Computed values

orthorhombic MoTa7 (Pmmm) / DFT (r2SCAN) / unit-cell edge length a 3.284 Å / cell parameter along the b axis 4.650 Å / unit cell dimension c 9.281 Å
tetragonal Mn2Ge (I4/mmm), Fe_Mn center (12-fold site), 12.5% Fe / DFT (PBEsol) / unit-cell edge length a 3.519 Å / unit cell dimension c 12.36 Å / mean distance between the dopant and its 12 nearest neighbours 2.548 Å / lattice volume change on a per-atom basis 0.748 %